{"compound": "encounter complex of the gas-phase protolysis RuOF4 + HN(CH3)2 → RuO(N(CH3)2)F3 + HF", "system": "singlet", "method": "ωB97X-D3(BJ)", "Ru–F distance (bond broken in the reaction) [Å]": 1.88, "Mayer bond order of the Ru–F bond broken in the reaction": 0.75, "H–N distance (bond broken in the reaction) [Å]": 1.02, "Mayer bond order of the H–N bond broken in the reaction": 0.94, "distance between the Ru and N atoms that become bonded in the reaction [Å]": 2.14, "Mayer bond order of the new Ru–N bond made by the reaction": 0.59}
{"compound": "product complex for the gas-phase ligand-exchange reaction RuOF4 + TiCl4 → RuOClF3 + TiCl3F", "system": "singlet", "method": "ωB97X-D3(BJ)", "Ru–F distance (bond broken in the reaction) [Å]": 4.41, "Mayer bond order of the Ru–F bond broken in the reaction": 0.00, "Ti–Cl distance (bond broken in the reaction) [Å]": 2.77, "Mayer bond order of the Ti–Cl bond broken in the reaction": 0.31, "distance between the Ru and Cl atoms that become bonded in the reaction [Å]": 2.28, "Mayer bond order of the new Ru–Cl bond made by the reaction": 0.93}
{"compound": "transition state for the gas-phase ligand-exchange reaction RuF5 + SiCl4 → RuClF4 + SiCl3F", "system": "quartet path", "method": "ωB97X-D3(BJ)", "breaking Ru–F bond length [Å]": 2.02, "Ru–F Mayer BO (bond being broken)": 0.37, "breaking Si–Cl bond length [Å]": 2.39, "Si–Cl Mayer BO (bond being broken)": 0.57, "Ru-Cl distance (forming bond) [Å]": 2.32, "Mayer bond order of the developing ruthenium–chlorine bond": 0.78}
{"compound": "intermediate local minimum on the gas-phase silylation path from RuF5 + Si2Cl6 to Ru(SiCl3)F4 + SiCl3F", "system": "quartet, whose only reacting bonds are the old Ru-F and the new Si-F", "method": "ωB97X-D3(BJ)", "Ru–F distance (bond broken in the reaction) [Å]": 2.22, "Mayer bond order of the Ru–F bond broken in the reaction": 0.17, "internuclear distance R(Si-Si) of the bond that undergoes scission [Å]": 5.71, "Mayer BO for the Si-Si bond that undergoes cleavage": 0.00, "distance between the Ru and Si atoms that become bonded in the reaction [Å]": 3.46, "Mayer bond order of the new Ru–Si bond made by the reaction": 0.00}
{"compound": "homogeneous gas reaction RuOF4 + GeH3 → RuOF3 + GeH3F (abstraction route)", "method": "ωB97X-D3(BJ)", "R_Ru–F (reacting bond in reactant 1) [Å]": 1.83, "Ru-F Mayer BO (reacting bond, reactant 1)": 0.83, "Hirshfeld atomic charge on ruthenium in reactant 1 [e]": 1.00}
{"compound": "gas-phase silyl group transfer between RuOF4 and Si2Cl6 producing RuO(SiCl3)F3 and SiCl3F", "method": "ωB97X-D3(BJ)", "R_Ru–F (reacting bond in reactant 1) [Å]": 1.83, "Ru-F Mayer BO (reacting bond, reactant 1)": 0.83, "Hirshfeld atomic charge on ruthenium in reactant 1 [e]": 1.00, "bond length r(Si–Si) for the reacting bond of reactant 2 [Å]": 2.31, "Mayer bond order (MBO) of the second reactant's reacting Si–Si bond": 0.90, "reaction-site Si charge in the second reactant from Hirshfeld population analysis [e]": 0.24}